First-principles data

| Crystal | Space group | Functional | Atomic volume [Å3/atom] |
|---|---|---|---|
| monoclinic HgZnCr2O8 | C2/m | r2SCAN+rVV10 | 13.1 |
| trigonal Rb6OSe2 | P-3 | HSE06+D3 | 30.8 |